Simulation summary

Crystal & Space group & Case & Functional & Surface formation energy [J/m2] \\
\hline
(001) HfPdSi surface & Pnma & d_slab = 3.8 Å & DFT-PBEsol & 2.42 \\